Simulation summary

Rh
functional: SCAN
density of states N(E) averaged over approximately E<sub>F</sub> ± 0.2 eV: 1.257 states/eV per atom
average Fermi velocity: 6.268 10⁵ m/s

Ge1 Si1 V1 Zr1 [#25], at 10 GPa
functional: DFT (LDA)
density of states N(E) averaged over approximately E<sub>F</sub> ± 0.2 eV: 0.530 states/eV per atom

Ge2 Si2 Sr1 [#164]
functional: PW91
density of states N(E) averaged over approximately E<sub>F</sub> ± 0.2 eV: 0.221 states/eV per atom

N3 W2 Zr1 [#139]
functional: DFT-r2SCAN
density of states N(E) averaged over approximately E<sub>F</sub> ± 0.2 eV: 0.468 states/eV per atom

LaNiGa2 [Cmmm], at 12 GPa
functional: LDA (VWN)
density of states N(E) averaged over approximately E<sub>F</sub> ± 0.2 eV: 0.694 states/eV per atom

ordered Ga<sub>0.75</sub>Al<sub>0.25</sub> [#187]
functional: revPBE
remark: doubtful
density of states N(E) averaged over approximately E<sub>F</sub> ± 0.2 eV: 0.416 states/eV per atom
average Fermi velocity: 12.95 10⁵ m/s

As2OTe2 [P4/nmm], at 2 GPa
functional: SCAN
remark: doubtful
density of states N(E) averaged over approximately E<sub>F</sub> ± 0.2 eV: 0.127 states/eV per atom

Ag
functional: DFT-PBE
density of states N(E) averaged over approximately E<sub>F</sub> ± 0.2 eV: 0.274 states/eV per atom
average Fermi velocity: 13.96 10⁵ m/s
Voigt–Reuss–Hill shear modulus: 27.52 GPa
Hill-averaged Young's modulus: 75.00 GPa
c<sub>11</sub>: 110.8 GPa
c<sub>12</sub>: 81.09 GPa
observed: shear modulus 30 GPa (bulk), Young's modulus 80 GPa (fcc), C11 123 GPa, C12 93.4 GPa (A1, single crystal, 298 K, adiabatic)